Calculated properties

## isolated neutral K–Bi atom pair, lowest electronic state found, spin-unrestricted
scalar-relativistic r2SCAN results
total spin squared ⟨S²⟩ at an interatomic distance of 0.3 Å: 2.01
total spin squared ⟨S²⟩ at an interatomic distance of 0.35 Å: 2.02
total spin squared ⟨S²⟩ at an interatomic distance of 0.4 Å: 2.01
total spin squared ⟨S²⟩ at an interatomic distance of 0.45 Å: 2.01
total spin squared ⟨S²⟩ at an interatomic distance of 0.5 Å: 2.02
total spin squared ⟨S²⟩ at an interatomic distance of 0.6 Å: 2.01

## isolated neutral Sr–I atom pair, lowest electronic state found, spin-unrestricted
scalar-relativistic r2SCAN results
total spin squared ⟨S²⟩ at an interatomic distance of 0.35 Å: 3.76
total spin squared ⟨S²⟩ at an interatomic distance of 0.4 Å: 0.75
total spin squared ⟨S²⟩ at an interatomic distance of 0.45 Å: 0.75
total spin squared ⟨S²⟩ at an interatomic distance of 0.5 Å: 8.76
total spin squared ⟨S²⟩ at an interatomic distance of 0.6 Å: 0.76
total spin squared ⟨S²⟩ at an interatomic distance of 0.7 Å: 0.75

## homonuclear pair of neutral fluorine atoms in isolation, lowest electronic state found, spin-unrestricted
scalar-relativistic r2SCAN results
total spin squared ⟨S²⟩ at an interatomic distance of 1.3 Å: 0.00

## isolated neutral Cs–Lu atom pair, lowest electronic state found, spin-unrestricted
scalar-relativistic r2SCAN results
total spin squared ⟨S²⟩ at an interatomic distance of 2.6 Å: 2.06
total spin squared ⟨S²⟩ at an interatomic distance of 2.8 Å: 2.08
total spin squared ⟨S²⟩ at an interatomic distance of 3 Å: 2.10
total spin squared ⟨S²⟩ at an interatomic distance of 3.25 Å: 2.12

## an isolated pair of neutral Al and K atoms, lowest electronic state found, spin-unrestricted
scalar-relativistic r2SCAN results
total spin squared ⟨S²⟩ at an interatomic distance of 1.5 Å: 2.05
total spin squared ⟨S²⟩ at an interatomic distance of 1.6 Å: 2.05
total spin squared ⟨S²⟩ at an interatomic distance of 1.8 Å: 2.05
total spin squared ⟨S²⟩ at an interatomic distance of 2 Å: 2.05
total spin squared ⟨S²⟩ at an interatomic distance of 2.2 Å: 2.04
total spin squared ⟨S²⟩ at an interatomic distance of 2.4 Å: 2.03

## isolated neutral V–Cr atom pair, lowest electronic state found, spin-unrestricted
scalar-relativistic r2SCAN results
total spin squared ⟨S²⟩ at an interatomic distance of 1.1 Å: 0.75
total spin squared ⟨S²⟩ at an interatomic distance of 1.2 Å: 0.75
total spin squared ⟨S²⟩ at an interatomic distance of 1.3 Å: 0.75
total spin squared ⟨S²⟩ at an interatomic distance of 1.4 Å: 0.75
total spin squared ⟨S²⟩ at an interatomic distance of 1.5 Å: 1.15
total spin squared ⟨S²⟩ at an interatomic distance of 1.6 Å: 1.72

## an isolated pair of neutral Ne and Na atoms, lowest electronic state found, spin-unrestricted
scalar-relativistic r2SCAN results
total spin squared ⟨S²⟩ at an interatomic distance of 2.4 Å: 0.75
total spin squared ⟨S²⟩ at an interatomic distance of 2.6 Å: 0.75
total spin squared ⟨S²⟩ at an interatomic distance of 2.8 Å: 0.75

## isolated neutral Na–S atom pair, lowest electronic state found, spin-unrestricted
scalar-relativistic r2SCAN results
total spin squared ⟨S²⟩ at an interatomic distance of 1.5 Å: 0.76
total spin squared ⟨S²⟩ at an interatomic distance of 1.6 Å: 0.76
total spin squared ⟨S²⟩ at an interatomic distance of 1.8 Å: 0.76
total spin squared ⟨S²⟩ at an interatomic distance of 2 Å: 0.76
total spin squared ⟨S²⟩ at an interatomic distance of 2.2 Å: 0.76

## isolated neutral Cr–Au atom pair, lowest electronic state found, spin-unrestricted
scalar-relativistic r2SCAN results
total spin squared ⟨S²⟩ at an interatomic distance of 0.3 Å: 0.76
total spin squared ⟨S²⟩ at an interatomic distance of 0.35 Å: 0.75
total spin squared ⟨S²⟩ at an interatomic distance of 0.4 Å: 3.76
total spin squared ⟨S²⟩ at an interatomic distance of 0.45 Å: 3.76
total spin squared ⟨S²⟩ at an interatomic distance of 0.5 Å: 3.76
total spin squared ⟨S²⟩ at an interatomic distance of 0.6 Å: 3.77

## isolated neutral Na–Xe atom pair, lowest electronic state found, spin-unrestricted
scalar-relativistic r2SCAN results
total spin squared ⟨S²⟩ at an interatomic distance of 0.6 Å: 0.99
total spin squared ⟨S²⟩ at an interatomic distance of 0.7 Å: 0.75
total spin squared ⟨S²⟩ at an interatomic distance of 0.8 Å: 0.75
total spin squared ⟨S²⟩ at an interatomic distance of 0.9 Å: 0.75
total spin squared ⟨S²⟩ at an interatomic distance of 1 Å: 0.75
total spin squared ⟨S²⟩ at an interatomic distance of 1.1 Å: 0.75

## isolated neutral Tc–Ag atom pair, lowest electronic state found, spin-unrestricted
scalar-relativistic r2SCAN results
total spin squared ⟨S²⟩ at an interatomic distance of 1.4 Å: 2.03
total spin squared ⟨S²⟩ at an interatomic distance of 1.5 Å: 6.01
total spin squared ⟨S²⟩ at an interatomic distance of 1.6 Å: 6.01
total spin squared ⟨S²⟩ at an interatomic distance of 1.8 Å: 6.03
total spin squared ⟨S²⟩ at an interatomic distance of 2 Å: 6.10
total spin squared ⟨S²⟩ at an interatomic distance of 2.2 Å: 6.11

## isolated neutral Ti–Ga atom pair, lowest electronic state found, spin-unrestricted
scalar-relativistic r2SCAN results
total spin squared ⟨S²⟩ at an interatomic distance of 1.2 Å: 0.78
total spin squared ⟨S²⟩ at an interatomic distance of 1.3 Å: 0.79
total spin squared ⟨S²⟩ at an interatomic distance of 1.4 Å: 0.80
total spin squared ⟨S²⟩ at an interatomic distance of 1.5 Å: 0.81
total spin squared ⟨S²⟩ at an interatomic distance of 1.6 Å: 0.77
total spin squared ⟨S²⟩ at an interatomic distance of 1.8 Å: 8.75

## an isolated pair of neutral Ag and I atoms, lowest electronic state found, spin-unrestricted
scalar-relativistic r2SCAN results
total spin squared ⟨S²⟩ at an interatomic distance of 2.4 Å: 0.00

## an isolated pair of neutral Ni and I atoms, lowest electronic state found, spin-unrestricted
scalar-relativistic r2SCAN results
total spin squared ⟨S²⟩ at an interatomic distance of 1.3 Å: 0.75
total spin squared ⟨S²⟩ at an interatomic distance of 1.4 Å: 0.75
total spin squared ⟨S²⟩ at an interatomic distance of 1.5 Å: 0.76
total spin squared ⟨S²⟩ at an interatomic distance of 1.6 Å: 0.76
total spin squared ⟨S²⟩ at an interatomic distance of 1.8 Å: 0.76
total spin squared ⟨S²⟩ at an interatomic distance of 2 Å: 0.77

## isolated neutral N–Zr atom pair, lowest electronic state found, spin-unrestricted
scalar-relativistic r2SCAN results
total spin squared ⟨S²⟩ at an interatomic distance of 0.15 Å: 0.75
total spin squared ⟨S²⟩ at an interatomic distance of 0.2 Å: 0.75
total spin squared ⟨S²⟩ at an interatomic distance of 0.25 Å: 3.76
total spin squared ⟨S²⟩ at an interatomic distance of 0.3 Å: 3.76
total spin squared ⟨S²⟩ at an interatomic distance of 0.35 Å: 3.76
total spin squared ⟨S²⟩ at an interatomic distance of 0.4 Å: 3.76

## isolated neutral C–Rb atom pair, lowest electronic state found, spin-unrestricted
scalar-relativistic r2SCAN results
total spin squared ⟨S²⟩ at an interatomic distance of 1.5 Å: 0.76
total spin squared ⟨S²⟩ at an interatomic distance of 1.6 Å: 0.76
total spin squared ⟨S²⟩ at an interatomic distance of 1.8 Å: 0.76
total spin squared ⟨S²⟩ at an interatomic distance of 2 Å: 3.76
total spin squared ⟨S²⟩ at an interatomic distance of 2.2 Å: 3.76

## isolated neutral Li–Hf atom pair, lowest electronic state found, spin-unrestricted
scalar-relativistic r2SCAN results
total spin squared ⟨S²⟩ at an interatomic distance of 0.9 Å: 0.78
total spin squared ⟨S²⟩ at an interatomic distance of 1 Å: 0.79
total spin squared ⟨S²⟩ at an interatomic distance of 1.1 Å: 0.81
total spin squared ⟨S²⟩ at an interatomic distance of 1.2 Å: 0.83
total spin squared ⟨S²⟩ at an interatomic distance of 1.3 Å: 0.84
total spin squared ⟨S²⟩ at an interatomic distance of 1.4 Å: 0.86

## isolated neutral Li–As atom pair, lowest electronic state found, spin-unrestricted
scalar-relativistic r2SCAN results
total spin squared ⟨S²⟩ at an interatomic distance of 1.4 Å: 0.00
total spin squared ⟨S²⟩ at an interatomic distance of 1.5 Å: 2.01
total spin squared ⟨S²⟩ at an interatomic distance of 1.6 Å: 2.01
total spin squared ⟨S²⟩ at an interatomic distance of 1.8 Å: 2.01
total spin squared ⟨S²⟩ at an interatomic distance of 2 Å: 2.01

## isolated neutral Al–Kr atom pair, lowest electronic state found, spin-unrestricted
scalar-relativistic r2SCAN results
total spin squared ⟨S²⟩ at an interatomic distance of 1.8 Å: 0.77
total spin squared ⟨S²⟩ at an interatomic distance of 2 Å: 0.77
total spin squared ⟨S²⟩ at an interatomic distance of 2.2 Å: 0.77
total spin squared ⟨S²⟩ at an interatomic distance of 2.4 Å: 0.77
total spin squared ⟨S²⟩ at an interatomic distance of 2.6 Å: 0.76
total spin squared ⟨S²⟩ at an interatomic distance of 2.8 Å: 0.76

## isolated neutral S–Mn atom pair, lowest electronic state found, spin-unrestricted
scalar-relativistic r2SCAN results
total spin squared ⟨S²⟩ at an interatomic distance of 0.2 Å: 0.77
total spin squared ⟨S²⟩ at an interatomic distance of 0.25 Å: 0.77
total spin squared ⟨S²⟩ at an interatomic distance of 0.3 Å: 0.77
total spin squared ⟨S²⟩ at an interatomic distance of 0.35 Å: 0.76
total spin squared ⟨S²⟩ at an interatomic distance of 0.4 Å: 3.75
total spin squared ⟨S²⟩ at an interatomic distance of 0.45 Å: 3.75

## an isolated pair of neutral Tc and Ba atoms, lowest electronic state found, spin-unrestricted
scalar-relativistic r2SCAN results
total spin squared ⟨S²⟩ at an interatomic distance of 0.35 Å: 0.75
total spin squared ⟨S²⟩ at an interatomic distance of 0.4 Å: 0.76
total spin squared ⟨S²⟩ at an interatomic distance of 0.45 Å: 0.75
total spin squared ⟨S²⟩ at an interatomic distance of 0.5 Å: 0.75
total spin squared ⟨S²⟩ at an interatomic distance of 0.6 Å: 3.75
total spin squared ⟨S²⟩ at an interatomic distance of 0.7 Å: 0.93

## isolated neutral Sc–Lu atom pair, lowest electronic state found, spin-unrestricted
scalar-relativistic r2SCAN results
total spin squared ⟨S²⟩ at an interatomic distance of 0.7 Å: 2.01
total spin squared ⟨S²⟩ at an interatomic distance of 0.8 Å: 2.02
total spin squared ⟨S²⟩ at an interatomic distance of 0.9 Å: 0.00
total spin squared ⟨S²⟩ at an interatomic distance of 1 Å: 0.00
total spin squared ⟨S²⟩ at an interatomic distance of 1.1 Å: 6.01
total spin squared ⟨S²⟩ at an interatomic distance of 1.2 Å: 6.01

## an isolated pair of neutral Sb and Pb atoms, lowest electronic state found, spin-unrestricted
scalar-relativistic r2SCAN results
total spin squared ⟨S²⟩ at an interatomic distance of 1.5 Å: 0.76
total spin squared ⟨S²⟩ at an interatomic distance of 1.6 Å: 0.76
total spin squared ⟨S²⟩ at an interatomic distance of 1.8 Å: 0.76
total spin squared ⟨S²⟩ at an interatomic distance of 2 Å: 0.76
total spin squared ⟨S²⟩ at an interatomic distance of 2.2 Å: 0.76
total spin squared ⟨S²⟩ at an interatomic distance of 2.4 Å: 0.76

## isolated neutral C–Hg atom pair, lowest electronic state found, spin-unrestricted
scalar-relativistic r2SCAN results
total spin squared ⟨S²⟩ at an interatomic distance of 0.5 Å: 2.01
total spin squared ⟨S²⟩ at an interatomic distance of 0.6 Å: 2.01
total spin squared ⟨S²⟩ at an interatomic distance of 0.7 Å: 2.01
total spin squared ⟨S²⟩ at an interatomic distance of 0.8 Å: 2.01
total spin squared ⟨S²⟩ at an interatomic distance of 0.9 Å: 2.01
total spin squared ⟨S²⟩ at an interatomic distance of 1 Å: 2.01